DFT results

Calculations on the surface reaction N2H4(ads) + Br(ads) → NH2NH(ads) + HBr(ads) on Mo(110) with RPBE//rev-vdW-DF2 (remark: not checked against measurements) yield a reaction energy (each species adsorbed separately) of 1.36 eV.